{"formula": "Ti2ZnO", "sg": "Cmcm", "xc": "HSE12s", "calculated E_gap [eV]": 0.0}
{"formula": "MgAg2SiTe3S", "sg": "Cm, #8", "xc": "HSE", "calculated E_gap [eV]": 1.4}
{"formula": "NbNi2 (10-10)", "sg": "P6_3/mmc, #194", "case": "12.3-Å-thick slab", "xc": "BEEF-vdW", "calculated E_gap [eV]": 0.0}
{"formula": "ZnInNO (100)", "sg": "Pca2_1, #29", "case": "5.9-Å-thick slab", "xc": "GGA-PBEsol", "calculated E_gap [eV]": 0.6}
{"formula": "cobalt distannide", "case": "(100)-oriented film, ca. 13 Å thick, outermost tin exchanged for germanium", "xc": "HSE12s", "calculated E_gap [eV]": 0.0}
{"formula": "Ca3Pd2In3Ge", "sg": "P-62m", "case": "(10-10) surface, 6.6 Å film", "xc": "HSE", "calculated E_gap [eV]": 0.0}
{"formula": "La2Co2B3C", "sg": "P1, #1", "xc": "HSE", "calculated E_gap [eV]": 0.0}
{"formula": "lutetium oxide", "sg": "R-3c, #167", "xc": "r²SCAN", "calculated E_gap [eV]": 4.6, "observed": "Lu2O3 (Ia-3): band gap 5.5 eV"}
{"formula": "Li4Ba4BiSb3", "sg": "I4mm, #107", "xc": "HSE", "calculated E_gap [eV]": 0.7}
{"formula": "Sc4RhInGa2 (10-10)", "sg": "R-3m, #166", "case": "6.8-Å-thick slab", "xc": "r²SCAN+SOC", "calculated E_gap [eV]": 0.0}
{"formula": "MnFeGe (010)", "sg": "Pmmn, #59", "case": "5.7-Å-thick slab", "xc": "HSE", "calculated E_gap [eV]": 0.0}
{"formula": "TaS5", "sg": "P2_1/m, #11", "case": "isolated sheet, 2L", "xc": "DFT-LDA", "calculated E_gap [eV]": 0.0}